Computed values

Formula, System, Method, Remark, "Gibbs energy of the fifth transition state relative to the separated reactants (H-O forms, Si-H breaks and O-O breaks, 25 °C) [kJ/mol]"
"water-phase oxidation of Si-H in SiH(NH₂)₂-H, a model cluster for hydrogen-rich nitride or for polysilazane, by H₂O₂", "3 additional explicit water molecules, 1 M etchant, stepwise oxidation", ωB97M-V/C-PCM//B3LYP-D4, "this method missed its lab check; probably too high, as this functional overestimates saddles with a long O-O bond", 21.8